Crystal, Space group, Theory, Result
RuPtCuAl, F-43m, r2SCAN, mean Fermi velocity ⟨v_F⟩ 3.502 10⁵ m/s
ZnLa5S8, I-4, PET-OMat-S (machine-learned potential), formation energy from the elements -1.9 eV atom⁻¹